DFT results

crystal & symmetry & case & theory & remark & result \\
\hline
ZrAuMg4 & P6/mmm & - & PBEsol & without LO-TO splitting & top zone-centre optical mode 322 cm⁻¹ \\
orthorhombic Ga3AsN2 & Cmc21 & - & HSE06 & - & lowest zone-centre optic mode frequency (negative when imaginary) 103.1 cm⁻¹ \\
trigonal Ag2ThBr6 & P-31m & - & HSE06+D3(BJ) & without LO-TO splitting & top zone-centre optical mode 187 cm⁻¹ \\
Mo3As & Pm-3n & - & PET-OMat-S (machine-learned potential) & - & ΔE_f -0.04 eV per atom \\
triclinic PN2Cl5 & P1 & - & HSE06+D3(BJ) & - & lowest zone-centre optic mode frequency (negative when imaginary) -32.08 cm⁻¹ \\
ZrAgGa2 & P4/mmm & at 1.5 GPa & HSE06 & - & density of states within about 0.2 eV of the Fermi energy 0.273 states/eV per atom; ⟨v_F⟩ 7.951 10⁵ m/s \\
YScAg4 & C2/m & +1.5% biaxial strain in the (010) plane & r²SCAN+SOC & - & density of states within about 0.2 eV of the Fermi energy 0.390 states/eV per atom; E_strained − E_unstrained 3.153 meV atom⁻¹; mean in-plane stress σ_∥ (positive = tensile) 1.698 GPa \\
monoclinic HfSe3 & P21/m & (001) plane strained biaxially by -1% & r²SCAN+D3(BJ) & - & maximum first-shell Hf–neighbour separation r_max 2.851 Å; out-of-plane strain ε_⊥ for the (001) orientation 0.502 % \\
MgLaNO & P4/mmm & - & HSE06 & - & calculated bandgap 1.20 eV \\
TiMoSi2C4 & P3m1 & - & r²SCAN & - & mean atomic volume 11.7 Å³ per atom \\
tetragonal MgCu2SiSe4 & I-42m & - & PBEsol+D3(BJ)-ATM & - & C33 86.56 GPa; C44 32.59 GPa; Poisson's ratio ν_H in the Hill approximation 0.356; polycrystalline longitudinal sound velocity 4.620 km s⁻¹; polycrystalline shear wave velocity 2.183 km s⁻¹; Debye temperature from elastic constants 265.3 K \\
cubic CrFeCoSn & F-43m & - & PBEsol & doubtful; without LO-TO splitting & top zone-centre optical mode 259 cm⁻¹ \\